Calculated properties

| Formula | Symmetry | System | Method | Remark | Result | lab value |
|---|---|---|---|---|---|---|
| Sc2In3Al2N7 | R3m | - | PET-OMAD-S+D3(BJ) (machine-learned potential) | - | heat of formation -0.95 eV atom⁻¹ | - |
| ordered NbAs0.5P0.5 | Imm2 | - | PET-OMAD-S (machine-learned potential) | - | heat of formation -0.92 eV atom⁻¹ | - |
| TiNbGeSi3 (100) surface | C2 | 4.2 Å film | PBEsol | - | E_vac − EF 4.46 eV | - |
| MgCdZn2S4 | Cm | - | PBEsol | - | ρ 3.852 g/cm^3; mean nearest-neighbour distance 2.362 angstrom; cell parameter a 14.42 angstrom; b 3.911 angstrom; length of lattice vector c 6.816 angstrom; β angle of the conventional unit cell 117.4 degrees | - |
| Sc2Se3 (010) surface | Pnma | 5.7 Å film | PW91 | doubtful: it includes the strain energy of another functional's geometry | γ_surf 0.61 J/m2 | - |
| ScGaAlInO6 | R3 | Cd-for-Al substitution, 1 in 4 | r²SCAN+rVV10 | - | total spin moment per cell 1 Bohr magnetons; maximum site-projected spin moment 0.128 Bohr magnetons | - |
| NaBiTi2O6 | R3 | - | PBEsol | - | hole effective mass mh* harmonically averaged over directions 2.142 m_e | - |
| La2FeCoSi2 | P-4m2 | - | r2SCAN | - | DOS within ~0.4 eV of EF 0.487 states/eV per atom | - |
| MgCu2SnSe4 (100) surface | C2/m | 6.3 Å film | PET-OMAD-S (machine-learned potential) | - | γ_surf 0.42 J/m2 | - |
| Ba4SeS3 | Pm-3m | - | PBEsol+D3 | - | S-wave velocity of the polycrystalline material 2.337 km s⁻¹; θD from the mean sound velocity 243.0 K | - |
| InGa2Al3Te6 | - | Cd-for-Ga substitution in a sheet, 1 in 6 | r2SCAN | doubtful | electron affinity 4.80 eV | - |
| cubic perovskite PbSnO3 | - | - | PBEsol | - | cell parameter a 4.075 angstrom; ρ 9.173 g/cm^3; mean nearest-neighbour distance 2.207 angstrom; average distance between Pb and its 12 nearest neighbours 2.882 angstrom | PbSnO3 (phase not stated): density = 8.1 g/cm³ |
| RuCuAl4 (100) surface | P2_1/m | 8.2 Å film | SevenNet-l3i5 (machine-learned potential) | - | γ_surf 1.45 J/m2 | - |
| LiSrN | P4_2/mmc | neutral interstitial Sr, 24-atom cell, from the pure elements | PBE+D3 | doubtful: it includes the strain energy of another functional's geometry | E_f 3.03 eV | - |
| Al2CO (100) surface | Ima2 | 7.9 Å film | r2SCAN | - | electron affinity 4.35 eV | - |
| CuAu-ordered InGaP2 | P-4m2 | neutral P vacancy, 32-atom cell | PBE | doubtful: the moment doesn't fit the electron count, so bands are partly filled on this k-mesh | total spin moment per cell 0.635 Bohr magnetons; maximum site-projected spin moment 0.042 Bohr magnetons | - |
| BaPbZr2O6 | Pmm2 | - | revPBE | - | heat of formation -2.91 eV atom⁻¹ | - |
| ScAu2In | Fm-3m | (110) surface, 4.7 Å film | PBEsol | - | theoretical energy gap 0.00 eV | - |
| Zn4SeS3 | P-43m | - | r2SCAN | - | theoretical maximum gap around the Fermi energy 2.401 eV; theoretical highest occupied to lowest unoccupied eigenvalue gap 2.401 eV | - |
| LiRuIn2 (110) surface | Fm-3m | 6.8 Å film | PBEsol | - | DOS within ~0.2 eV of EF 0.566 states/eV per atom | - |
| InAl4As4Sb (010) surface | Imm2 | 8.2 Å film | PBE+D4 | - | theoretical energy gap 0.82 eV | - |
| K4HgAsP | R3m | - | AM05 | - | volume per atom 36.6 Å3/atom | - |
| CdHg2SeTe2 | P3m1 | Cl-for-Se substitution, 1 in 4 | PBEsol | - | cell parameter a 4.577 angstrom; length of lattice vector c 10.98 angstrom; avg. dopant–NN distance (4 neighbors) 2.957 angstrom; lattice volume change on a per-atom basis 1.877 % | - |
| NaLi5Cl4Br2 | C2/m | - | PBEsol | - | static dielectric constant κ 24.5 | - |